First-principles data

adsorbed oxygen atom on a molybdenum (110) surface already carrying 2.3 cyclopentadienyl ligands per square nanometer, periodic surface cell of 1.75 square nanometres by rev-vdW-DF2 (remark: this method missed its lab check on clean surfaces; the clean surface's cell may differ in width) → change in adsorption energy from the clean surface (positive if weaker) -0.05 eV